Task: estimate the HSE result for a TlTaF6(0 0 1) slab (space group Fm-3m) (d_slab = 9.4 Å).
Answer: theoretical band gap 7.00 eV

Q: What does r²SCAN+D3(BJ) give for Ru2AgAu3O10 (space group Pmm2)?
A: The theoretical band gap is 0.00 eV.